First-principles data

We ran DFT-r2SCAN on the point defect N_Ga in wurtzite GaN [#186] (charge +1, C3v symmetry, local vibrational mode: the 4th highest of 5, in a phonon gap) (remark: its lab check passed, but had no case like this) and found that its isotope shift of the harmonic wavenumber (¹⁵N in place of ¹⁴N at the defect's N) is -5.0 cm-1 and its isotope shift of the harmonic wavenumber (¹⁵N in place of ¹⁴N at a nearby N) is -4.7 cm-1.
We ran DFT-r2SCAN on O_i-C_i in 4H-SiC [#186] (4H polytype, charge +2, Cs symmetry, local vibrational mode: the 5th highest of 6 found about its light atoms, mostly of atoms other than the defect's C and O, in a phonon gap) (remark: its lab check passed, but had no case like this; further local modes may be missing) and found that its isotope shift of the harmonic wavenumber (¹³C in place of ¹²C at a C 1.39 Å from the defect's C) is -14.2 cm-1.
We ran DFT-r2SCAN on C on O's site next to N on O's site in monoclinic HfO2 [P21/c] (charge +1, at a 3-fold site of O, C1 symmetry, local vibrational mode: the only one, mainly a stretch of N-C) (remark: its lab check passed, but had no case like this) and found that its isotope shift of the harmonic wavenumber (¹⁵N in place of ¹⁴N at the defect's N) is -20.9 cm-1 and its isotope shift of the harmonic wavenumber (¹³C in place of ¹²C at the defect's C) is -32.5 cm-1.
When interstitial F next to interstitial H in monoclinic ZrO2 [P21/c] (charge +1, C1 symmetry, local vibrational mode: the highest of 2, mainly a stretch of O-H) is calculated with DFT-r2SCAN, the isotope shift of the harmonic wavenumber (D in place of the defect's H) is -976.6 cm-1, the harmonic H/D wavenumber ratio (D in place of the defect's H) is 1.375 and the isotope shift of the harmonic wavenumber (¹⁸O in place of ¹⁶O at an O 0.97 Å from the defect's H) is -11.2 cm-1.
We ran DFT-r2SCAN on the point defect B_i in quartz (SiO2) [#154] (charge +1, C1 symmetry, local vibrational mode: the 3rd highest of 3, mainly a stretch of O-B, in a phonon gap) (remark: its lab check passed, but had no case like this; the structure may be metastable in r2SCAN; may lie within the host's longitudinal optical band) and found that its isotope shift of the harmonic wavenumber (¹⁰B in place of ¹¹B at the defect's B) is 20.6 cm-1.
When S on Si's site next to interstitial O in diamond cubic Si [Fd-3m] (charge 0, Cs symmetry, local vibrational mode: the 2nd highest of 2, mostly of atoms other than the defect's O and S) is calculated with DFT-r2SCAN, the isotope shift of the harmonic wavenumber (¹⁸O in place of ¹⁶O at the defect's O) is -0.7 cm-1.
When H_i-Zr_Al in alpha-Al2O3 (charge -1, C3 symmetry, local vibrational mode: the 2nd highest of 2, 2-fold degenerate) is calculated with DFT-r2SCAN, the isotope shift of the harmonic wavenumber (D in place of the defect's H) is -311.1 cm-1 and the harmonic H/D wavenumber ratio (D in place of the defect's H) is 1.350.
We ran DFT-r2SCAN on O_i-H_i in beta-Ga2O3 [#12] (charge -1, C1 but nearly Cs symmetry, local vibrational mode: the 4th highest of 5) (remark: its lab check passed, but had no case like this) and found that its isotope shift of the harmonic wavenumber (¹⁸O in place of ¹⁶O at the defect's O) is -7.1 cm-1.
We ran DFT-r2SCAN on H_i-F_i in InGaZnO4 [#10] (Ga and Zn ordered in rows, charge 0, C1 symmetry, local vibrational mode: the 2nd highest of 6, a bend or wag of H across its bond to O) and found that its isotope shift of the harmonic wavenumber (¹⁸O in place of ¹⁶O at an O 0.97 Å from the defect's H) is -3.0 cm-1.